Calculated properties

α-quartz SiO₂, C–P complex (C_{O}–P_{Si}), net spin moment: 1 μB for charge 0, 0 μB for charge -1 | r2SCAN + one-dimensional multiphonon theory with HSE06 coupling (remark: depends on where the coupling is taken; such values missed their lab check badly, and real capture can be far faster) | direct NMP electron capture cross section, 300 K, charge state 0 5.8e-18 cm²
alpha-quartz GeO₂ (P3₁21), N–N complex (N_{O}–N_{O}), lowest-energy configuration for each charge state | r²SCAN (remark: the supercell may bias an open shell's anisotropy; not checked against measurements) | lowest diagonal component of the elastic dipole tensor in its principal axes, for charge state +1 and a Fermi level at the valence band edge (positive if it swells the crystal) -12.1 eV | middle principal elastic dipole moment at charge +1, Fermi level at VBM (sign convention: positive expands the crystal) -3.4 eV | elastic dipole tensor, max. principal value (q = +1, EF at VBM, > 0 for expansion) 3.2 eV
Rh (Fm3̄m), cleavage fracture on a (111) plane decorated with Pb_Rh substitutional defects, Γ_Pb = 4.0 nm⁻² (1 per 4 primitive 2D cells), cell charge q = 0, cleavage between atomic planes spaced by 2.19 Å, pre-cleavage state with Pb in the host | r²SCAN (remark: r2SCAN probably overstates the clean faces' magnetism) | Bader charge on Pb 0.66 e | closest Pb-Rh contact 2.687 Å | expansion perpendicular to the sheet 0.20 Å
monoclinic HfO2 (P21/c), Si on Hf's site next to interstitial Li, in its lowest form at each charge | DD-r2SCAN (remark: not checked against measurements) | lowest diagonal component of the elastic dipole tensor in its principal axes, for charge state +1 and a Fermi level at the valence band edge (positive if it swells the crystal) -20.6 eV | middle principal elastic dipole moment at charge +1, Fermi level at VBM (sign convention: positive expands the crystal) -4.8 eV | elastic dipole tensor, max. principal value (q = +1, EF at VBM, > 0 for expansion) 4.5 eV
magnesium and tin co-doped GaN, hexagonal BN-like polymorph with planarity enforced, 8.33% and 8.33% of cation sites respectively, 0 GPa, Ga₄₀Mg₄Sn₄N₄₈ quasirandom supercell, single configuration | HSE06 on r2SCAN+rVV10 geometries (remark: not checked against measurements) | VBM relative to wurtzite, aligned at the anions 0.46 eV | CBM offset from the wurtzite phase with alignment at the anions 0.13 eV
atomic N adsorbed on Ru(0001) precovered with 0.6 cymene per nm², 1.59 nm² cell, cymene: p-cymene | rev-vdW-DF2 (remark: this method missed its lab check on clean surfaces; the clean surface's cell may differ in width) | E_ads − E_ads(clean surface), positive if weaker -0.05 eV
glassy HfSiO₄, reaction Hf-O + CH3OH → Hf-OCH3 + H-O of one molecule with one Hf-O bond, for a single typical 2.11 Å bond, target Hf 6-fold coordinated by O, leaving O attached to 1 Si and 2 Hf at 92° and 135° to the bond | r2SCAN on r2SCAN+rVV10 geometries (remark: the same calculation in r2SCAN+rVV10 missed its lab check on reaction energies; a learned potential made the glass; other bonds change too; the search is unsure in glasses with a metal; the attacked bond doesn't fully break) | overall reaction energy from the free gas molecule and guest-free glass to the product (negative if downhill) 1.77 eV
CH₃CH₂I adsorbed on the Ir(111) surface with 1.9 preadsorbed EtCp ligands per nm², slab area 1.61 × 10⁻¹⁴ cm² per cell | r2SCAN+rVV10//rev-vdW-DF2 (remark: the same calculation in rev-vdW-DF2 missed its lab check on clean surfaces; the clean surface's cell may differ in width) | E_ads − E_ads(clean surface), positive if weaker 0.34 eV
single O vacancy in the near-interface region of an amorphous SiO₂/(2̄01)-oriented β-Ga₂O₃ structure, 6.1 Å into the β-Ga2O3 from interface 1, total charge +1, reaction: H in the O vacancy → the vacancy + H on a nearby anion | r²SCAN (remark: one path at one site in one model; not checked against measurements) | energy barrier from the initial state to the transition state 1.72 eV | reverse energy barrier 0.92 eV | energy change of the reaction (products minus reactants) 0.80 eV
amorphous InGaZnO_x (In/Ga/Zn molar ratio 3/1/1), In atom (neighbours O at 2.13, 2.13, 2.16, 2.20 and 2.31 Å; H at 2.02 Å; nearest metal Ga at 3.02 Å; 2.02 Å from the defect) at an O vacancy holding one H (charge -1; as H on metal; the missing O was bonded to 4 In; nearest metals In at 2.2 Å, In at 2.3 Å, In at 2.5 Å, In at 2.6 Å and Ga at 3.5 Å) | r²SCAN (remark: not checked against measurements; a learned potential made the glass; it may ionize in a larger cell; metals trap two of the electrons, and in HSE06 such forms are almost never as stable as charge +1; without the cell's charged background, about 0.2 eV higher per unit of positive charge; with the core hole its sign may differ) | initial-state indium 1s core-electron binding energy minus its mean value in the film without defects 0.44 eV | initial-state In 1s core-level shift (CLS) from the same atom's binding energy in the pristine structure 0.41 eV
anatase-type TiO₂ with Ti-site co-doping by 1 In and 1 Sb per 16 formula units, lowest-energy configuration found, zero stress, space group P1, axes of the ideal anatase cell with a ≤ b | PBEsol on r2SCAN+rVV10 geometries (remark: not checked against measurements) | average a-axis dynamical effective charge of titanium 6.32 e | site-averaged b-axis Born effective charge of titanium 6.24 e | average c-axis Born charge of titanium 5.55 e | average a-axis dynamical effective charge of antimony 5.82 e | site-averaged b-axis Born effective charge of antimony 5.97 e | average c-axis Born charge of antimony 5.05 e
amorphous In-Ga-Zn oxide (In:Ga:Zn = 2:1:3), mean spectrum of 8 random O atoms, defect-free, quenched sample 3, 1 eV broadening, energy scale calibrated to ZnO's measured peak | LAK with a full core hole on r2SCAN geometries (remark: such values missed their lab check; a learned potential made the glass) | photon energy at which the O K-edge absorption cross section first reaches 0.25 Mb 532.14 eV | O K-edge XAS centroid (528–548 eV) 538.55 eV | O K-edge NEXAFS peak position (1st of 2) 534.1 eV | O K-edge photoabsorption peak location (no. 2 of 2) 537.6 eV
amorphous InGaZnO_x (In/Ga/Zn molar ratio 4/2/3), Ga atom (bonded to 4 O; 3.43 Å from the defect) at an O vacancy (charge +2; the missing O was bonded to 1 In, 1 Ga and 1 Zn; nearest metals In at 2.3 Å, Zn at 2.7 Å, Zn at 2.7 Å, Ga at 3.2 Å and Ga at 3.4 Å) | HSE06 on r2SCAN geometries (remark: such values missed their lab check; a learned potential made the glass; includes a lasting rearrangement of the glass) | gallium-71 quadrupolar coupling C_Q 20.2 MHz
ZB InP, C–Cd complex (C_{P}–Cd_{In}), charge -1, spin 1/2, about C3v symmetry, nucleus: In with 4 P at 2.56 to 2.57 Å, 6.24 Å from the atom with the most spin, mean of 3 alike | HSE | Voronoi spin population of the atom 0.004 electrons | atomic p spin population ρp (PAW sphere) 0.004 electrons | atomic d spin population ρd (PAW sphere) 0.001 electrons
otherwise H-covered Si(001)-2×1, reaction Si2Cl6(g) → SiCl3* + SiCl3* (dissociative adsorption) at neighbouring atoms of two dimers in one row (bare Si and bare Si), 2.36 nm² cell | r2SCAN+rVV10 | ΔZPE of reaction (separated reactants → product) 0.04 eV
α-Al₂O₃, C–Zn complex (C_{Al}–Zn_{Al}), charge +2, spin 1, about C1 symmetry, nucleus: Al with 6 O at 1.79 to 2.00 Å, 3.32 Å from the atom with the most spin | HSE (remark: the isotropic part lacks core polarization) | isotropic hyperfine parameter a for ²⁷Al -14.1 MHz | ²⁷Al dipolar hyperfine coupling b (A∥ = a_iso + 2b) 0.63 MHz
cubic Y₂O₃, Ca–vacancy complex (Ca_{Y}–Va_{O}), charge 0, spin 1/2, on the Y site with 6 O at a mean 2.28 Å, about C1 symmetry, nucleus: O with 4 Y at 2.25 to 2.32 Å, 4.54 Å from the atom with the most spin | DD-PBE0 on HSE06 geometries | ¹⁷O isotropic hyperfine coupling constant -9.49 MHz | anisotropic ¹⁷O hyperfine coupling constant b (A∥ = a + 2b) -2.42 MHz | ¹⁷O quadrupolar coupling constant CQ 0.55 MHz | Voronoi spin population of the atom 0.037 electrons
m-ZrO₂, Ti–F complex (Ti_{Zr}–Fᵢ), charge -2, spin 1/2, about C1 symmetry, nucleus: O with 2 Zr at 2.04 to 2.07 Å, 1 Ti at 2.13 Å and 1 F at 2.30 Å, 2.13 Å from the atom with the most spin | r2SCAN on HSE06 geometries (remark: in a test radical the isotropic part was over 25% off the all-electron value) | ¹⁷O isotropic hyperfine coupling constant -0.47 MHz | anisotropic ¹⁷O hyperfine coupling constant b (A∥ = a + 2b) -1.86 MHz
reaction Hf(MeCp)N* + H* → HfN* + MeCpH* on Hf/N-terminated HfN(100), MeCpH: 1-methylcyclopentadiene | r2SCAN+rVV10//rev-vdW-DF2 (remark: this method puts whole depositions too far uphill) | energy of reaction with all species adsorbed separately 1.30 eV
F dopant at the O site of amorphous In-Zn-O with cation ratio In:Zn = 2:1, site mean | HSE06 (relaxed in HSE06) (remark: a learned potential made the glass; not checked against measurements; a lower hop is often missed; one hop doesn't show how mobile it is; the sites that gave a value needn't be typical) | minimum F jump barrier, charge state +1 1.26 eV
vacancy on a Ge site near the interface of pseudomorphic Ge on (001) Si, 8.0 Å from interface 1 into the Ge, bonded to 4 Ge atoms | r²SCAN (remark: one site in one model; the same calculation in HSE06 missed its lab check) | effective correlation energy U for defect charge q = -1 0.18 eV
(0001) face of β-Si₃N₄ bearing 6.0 NH₂ and 6.0 NH per 100 Å², reaction N-H* + N-AlMe(OiPr)* → (N)2Al(OiPr)* + CH4 (later ligand exchange; following N-H* + AlMe2(OiPr) → N-AlMe(OiPr)* + CH4; the grafted Al is bonded to one N and two NH2 of the surface), simulation box cross-sectional area: 1.50 nm2 | transition-state theory on HSE06-D3(BJ)//r2SCAN+rVV10 (remark: r2SCAN+rVV10 missed its lab check on barriers; a higher saddle may lie on the way; other bonds change too) | log₁₀ k at 100 °C (barrier crossing, k in s⁻¹) 0.5 | log₁₀ k at 200 °C (barrier crossing, k in s⁻¹) 3.2 | log₁₀ k at 300 °C (barrier crossing, k in s⁻¹) 5.0 | log₁₀ k at 400 °C (barrier crossing, k in s⁻¹) 6.2
initially bare GaN(10-10), after adsorbing 9.1 HBr per nm², reaction HBr(g) → HBr(surface, split or whole), 0.99 nm² cell | RPBE//r2SCAN+rVV10 (remark: not checked against measurements; a rebuilt layer, which a real surface needn't reach) | coverage-averaged reaction energy, 0 → this coverage -1.65 eV | mean differential reaction energy over the coverage step from 6.1 per nm² to this coverage -0.58 eV
4H-SiC, Al incorporated on the C sublattice, 4H, Al displaced from the h C lattice site, +3 charge state, 2 unpaired electrons, looks like an interstitial adjacent to a vacancy | r²SCAN | smallest eigenvalue of the on-site force-constant matrix of Al 13.3 eV/Å² | middle eigenvalue of the on-site force-constant matrix of Al 22.0 eV/Å² | maximum principal value of the onsite force-constant tensor Φii of the aluminum atom 22.0 eV/Å²